DFT results

* MgZnSnO<sub>4</sub> (Imma), tin-site aluminum, 1 in every 4 substituted: GGA-PBEsol (remark: doubtful: the moment doesn't fit the electron count, so bands are partly filled on this k-mesh) net magnetic moment of the simulation cell (spin only) 0.525 Bohr magnetons, largest local magnetic moment (spin contribution) 0.051 Bohr magnetons